Calculated properties

crystal, symmetry, method, remark, result
Pd3PtSi8 (palladium platinum silicide), "C2/m, monoclinic", AM05, "doubtful: the k-mesh, or the interpolation on it, may be too coarse", N(E) within ~0.4 eV of EF 0.332 states/eV per atom
Al2PAs, "Pmn2_1, orthorhombic", HSE06, -, cell volume per atom 21.6 Å^3/atom